Simulation summary

With DFT-r2SCAN, we obtain for Al diffusion along the coincidence interface of Rh(111) with Al-terminated α-Al2O3(0001) (matched at 3:1 surface cells, rotated by 30°, Al2O3 strained by -2.2% and -2.2%) (remark: this method missed its lab check; an idealized interface; the cell's two interfaces act on each other across the thin layer) an excess energy of Al on a substitutional site over the most favorable Al configuration there of 0.00 eV, an energy of the Al_Rh–v_Rh pair above the most favourable Al configuration there of 0.44 eV and a relative stability of the Al interstitial/interstitialcy (energy above the lowest-energy Al state there) of 0.41 eV.
Calculations on GB diffusion of Al in the Σ5 (310)[001] symmetric tilt GB of fcc Ir with DFT-PBEsol (remark: the same calculation in r2SCAN missed its lab check) yield an excess energy of Al on a substitutional site over the most favorable Al configuration there of 0.00 eV, an energy of the Al_Ir–v_Ir pair above the most favourable Al configuration there of 1.56 eV and a relative stability of the Al interstitial/interstitialcy (energy above the lowest-energy Al state there) of 0.76 eV.